DFT results

Crystal, Space group, Case, Functional, Remark, Result
alpha-Al2O3, R-3c, "vanadium (V, which isn't a vacancy) on Al's site, in its lowest form at each charge", r2SCAN, the supercell may bias an open shell's anisotropy; not checked against measurements, "change in formation energy per unit tensile biaxial strain in the (001) plane for charge state +1 with the Fermi level at the valence band maximum 5 meV/%; lowest slope of formation energy vs. tensile strain among defect orientations, uniaxial stress along [100], charge +1, Fermi level at the valence band maximum -13 meV/%; upper limit over orientations of the formation energy vs. tensile strain slope, uniaxial stress along [100], charge +1, Fermi energy at the valence band edge 21 meV/%"
MgO, Fm-3m, "Ag on Mg's site, charge 0, spin 1/2, about D4h symmetry, nucleus: O with 5 Mg at 2.09 to 2.13 Å and 1 Ag at 2.14 Å, 2.14 Å from the atom with the most spin, mean of 2 alike", PBEsol on HSE06 geometries, -, ¹⁷O isotropic hyperfine coupling constant -46.9 MHz; electron–nuclear dipolar coupling constant T for ¹⁷O (A∥ = A_iso + 2T) -25.5 MHz; ¹⁷O nuclear quadrupole coupling e²Qq/h -3.98 MHz; atomic spin population (Voronoi partitioning) 0.158 electrons
amorphous 3:1:1 indium-gallium-zinc oxide, -, "O atom (bonded to 2 In and 2 Zn; to 2 In and 1 Zn without the defect; 2.68 Å from the defect) at an O vacancy (charge +2; the missing O was bonded to 2 In and 2 Zn; nearest metals Zn at 2.1 Å, In at 2.2 Å, In at 2.4 Å, Zn at 3.1 Å and In at 3.8 Å)", r2SCAN, such values missed their lab check; a learned potential made the glass, ¹⁷O quadrupole coupling constant (C_Q) -1.43 MHz; EFG asymmetry parameter η 0.85
Ga-Zn-O in the amorphous phase (Ga:Zn at. ratio 1:1), -, "Ga atom (bonded to 4 O at 1.83 to 1.91 Å), pristine, quenched model 5", r2SCAN with semicore states, such values missed their lab check; a learned potential made the glass, ⁷¹Ga NMR quadrupolar coupling parameter C_Q 18.7 MHz
adsorbate-free cubic-phase TaN(100) with structural distortion, -, "adsorbed atomic N, adsorbate coverage of 0.65 per nm²", r2SCAN on r2SCAN+rVV10 geometries, "the thin slab distorts; the surface is metastable, as it has a lower form; a bond of the surface opens", work function of the adsorbate-covered surface 4.07 eV
outward N diffusion at ScSi(010) (Sc-terminated), -, "axes c < a < b, the most weakly bound atom of an adsorbed layer of 10.3 N atoms/nm² (6 per cell), with the others left on the surface, from its most stable site up to 2.15 Å deep to that on the surface", BEEF-vdW on rescaled rev-vdW-DF2 geometries, not checked against measurements, zero-point-exclusive overall barrier height 1.28 eV
amorphous In-Ga-Zn oxide (In:Ga:Zn = 2:3:1), -, "O atom (bonded to 1 In and 2 Ga; to 2 In and 2 Ga without the defect; 3.09 Å from the defect) at an O vacancy (charge 0; the missing O was bonded to 3 In; nearest metals In at 1.4 Å, In at 2.1 Å, In at 2.2 Å, Ga at 3.1 Å and Zn at 3.3 Å)", LAK on r2SCAN geometries, such values missed their lab check; a learned potential made the glass, ¹⁷O quadrupole coupling constant (C_Q) 4.49 MHz
monoclinic zirconia, -, "Co(Zr) center, charge -2, spin 3/2, about C1 symmetry, nucleus: O with 2 Zr at 1.99 to 2.01 Å and 1 Co at 2.16 Å, 2.16 Å from the atom with the most spin", HSE06, -, ¹⁷O isotropic hyperfine coupling constant -10.1 MHz; electron–nuclear dipolar coupling constant T for ¹⁷O (A∥ = A_iso + 2T) -2.59 MHz; ¹⁷O nuclear quadrupole coupling e²Qq/h -0.42 MHz; EFG asymmetry parameter η 0.47; atomic spin population (Voronoi partitioning) 0.038 electrons; s-orbital spin population in the atom's PAW sphere 0.004 electrons
SiH2I2 adsorbed on Si-terminated NbSi2(10-12) precovered with 9.1 Cl per nm², -, surface cell area 1.53 nm², RPBE//rev-vdW-DF2, the same calculation in rev-vdW-DF2 missed its lab check on clean surfaces; the surface itself rearranges; the layer rearranges into a lower form than its reference; it may split as it lands; an adsorbate has partly split; an adsorbed state may be short-lived; the layer has a lower arrangement that the search missed; the search may have missed a lower arrangement of the layer; may include a further rebuilding of the surface; it binds differently on the clean surface, ΔΔE_ads vs. clean surface (positive = weaker binding) 0.63 eV
"GaAlAs2:Cd (P-4m2, [Cd] = 3.4×10²⁰ cm⁻³, 3.12% of Ga sites)", -, "ordered alloy, periodic dopants in charge state q = 0, undoped lattice parameters from r2SCAN, w/o SOC", LAK on r2SCAN geometries, not checked against measurements, Fermi level position below the valence band maximum of the undoped host at the same hole concentration with a jellium background 0.120 eV
third intermediate in the aqueous cleavage of the Si-N bond of SiF3-NHSiH3 (a cluster model of silicon nitride) by water, -, "4 further explicit waters, in pure water, associative path; at this point: adduct", B3LYP-D4/C-PCM, -, Si–N distance to the leaving group 1.977 angstrom; length of the new Si-O bond 1.638 angstrom; angle between the newly bound group and the leaving group at the reaction center 93 degrees
otherwise H-terminated Si(001)-(2×1) with rebonded SB steps, -, "reaction Br* + H* → HBr(g) (recombinative desorption) at the two atoms of the upper terrace's last dimer (Si-Br and Ge-H), 4.73 nm² surface cell", RPBE//r2SCAN+rVV10, r2SCAN+rVV10 missed its lab check on barriers; a lower path may exist; no saddle was found, activation energy 2.10 eV